DFT results

With RPBE, we obtain for In diffusion in bulk hcp Ru (remark: the same calculation in r2SCAN missed its lab check) a vacancy-mediated migration barrier of substitutional In on Ru sites, as an In–vacancy pair of 2.29 eV.